When TiAlC2 [R-3m] is calculated with GGA-PBE, the bulk elastic modulus is 215 GPa. We ran GGA-PBE on L1₁-ordered PtCu(10-10) (t_film = 6.3 Å) and found that its WF is 5.16 eV. We ran SevenNet-l3i5 (machine-learned potential) on YCo2Ni2B [C222] and found that its volume per atom is 12.4 Å³/atom. We ran DFT-LDA on Al3PAs2(100) [No. 119] (t_film = 3.9 Å) and found that its surface energy γ is 0.80 J m⁻². We ran PET-OMat-S (machine-learned potential) on aluminum gallium antimonide (AlGaSb2) [No. 115] and found that its Hill-averaged shear modulus GH is 29.87 GPa, its VRH Young's modulus is 74.24 GPa, its ΔH_mix relative to GaSb (F-43m) and AlSb (F-43m) is 1.930 meV/atom, its Poisson's ratio (Voigt–Reuss–Hill average) is 0.243, its vL (polycrystal) is 4.332 km s⁻¹ and its vt (polycrystal) is 2.525 km s⁻¹. When YAlTaNbO8 [No. 3] is calculated with GGA-PBEsol (remark: doubtful: it includes the strain energy of another functional's geometry), the ΔH_mix relative to Y2TaNbO8 (P2) and Al2TaNbO8 (P2) is 72.38 meV/atom. We ran PBE+D3 on a neutral B monovacancy in cristobalite-like BPO4 (48-atom cell, μi = μi(pure element)) (remark: doubtful: it includes the strain energy of another functional's geometry) and found that its ΔEf is 10.65 eV. We ran GGA-PBEsol on the (100) surface plane of cerium cobalt silicide (CeCo2Si2) [No. 139] (t_film = 7.8 Å) (remark: doubtful) and found that its electronic density of states near the Fermi level (within about 0.2 eV) is 1.127 states/eV per atom. When the (10-10) surface plane of Li-Rh-Pt-Ga compound Li2RhPtGa4 [No. 166] (t_film = 5.0 Å) is calculated with GGA-PBE, the electronic density of states near the Fermi level (within about 0.2 eV) is 0.432 states/eV per atom. When SnGeO4 [No. 65] is calculated with SCAN, the calculated bandgap is 1.64 eV. We ran HSE06@PBE on aluminum indium gallium oxide (AlInGa2O6) [No. 146] and found that its calculated bandgap is 4.34 eV. When Ti2CN [No. 123] is calculated with DFT-LDA (remark: doubtful: it includes the strain energy of another functional's geometry), the heat of formation is -1.72 eV per atom. We ran GGA-PBEsol on Al8P4Sb3As [No. 160] and found that its volume per atom is 23.9 Å³/atom. When the Y-Ag-Mg compound YAgMg [No. 157] is calculated with r2SCAN+D3(BJ)-ATM, the electronic density of states near the Fermi level (within about 0.4 eV) is 0.809 states/eV per atom. When Nb substituting for Ta in TiTaAl2 [Pmmm] (1 in 8) is calculated with GGA-PBEsol, the cell parameter a is 2.813 angstrom, the b-axis length is 4.068 angstrom, the c lattice constant is 5.605 angstrom, the average distance from the dopant site to its 12 nearest neighbors is 2.838 angstrom and the per-atom volume change ΔV/V0 is 0.008 %. When a neutral O self-interstitial in CsLiSO4 [No. 173] (28-atom cell, μi = μi(pure element)) is calculated with SevenNet-0 (machine-learned potential), the ΔEf is 1.96 eV. We ran PBE+D3(BJ) on a sheet of HfZrS4 [C2/m] (2 layers) and found that its valence band maximum below the vacuum level is 6.33 eV. We ran GGA-PBEsol on the (010) surface plane of zirconium titanium silicide (ZrTiSi4) [No. 38] (t_film = 9.0 Å) and found that its electronic density of states near the Fermi level (within about 0.2 eV) is 0.497 states/eV per atom. When Co2Si-type Ni2Ge is calculated with GGA-PBE, the cell parameter a is 5.154 angstrom, the b-axis length is 3.837 angstrom, the c lattice constant is 7.270 angstrom, the density ρ is 8.778 g/cm3, the ⟨dNN⟩ is 2.391 angstrom and the min. internuclear distance is 2.374 angstrom. When O-site F in ilmenite LiNbO3 (1 in every 24 substituted) is calculated with GGA-PBEsol, the cell parameter a is 5.205 angstrom, the c lattice constant is 14.21 angstrom, the average distance from the dopant site to its 4 nearest neighbors is 2.242 angstrom and the per-atom volume change ΔV/V0 is 0.452 %. We ran r²SCAN on the (010) surface of NaAgCo2O4 [C2/m] (5.7 Å film) and found that its valence band maximum below the vacuum level is 3.93 eV. When Zn-site Ga in ZnSiN2 [No. 160] (1 in every 7 substituted) is calculated with MACE-MPA-0+D3(BJ) (machine-learned potential), the substitution energy is -0.59 eV. When the (100) surface plane of Fe-Co-Ni compound Fe3CoNi3 [No. 44] (t_film = 4.9 Å) is calculated with GGA-PBEsol, the electronic density of states near the Fermi level (within about 0.2 eV) is 1.226 states/eV per atom, the spin polarization near EF is -61.80 % and the largest local spin magnetic moment μ_spin is 2.896 Bohr magnetons. We ran HSE on Mg2Ti3O8 [P63mc] and found that its calculated largest spacing between adjacent energy levels near the Fermi level is 4.324 eV and its calculated electronic gap between occupied and empty levels is 4.324 eV.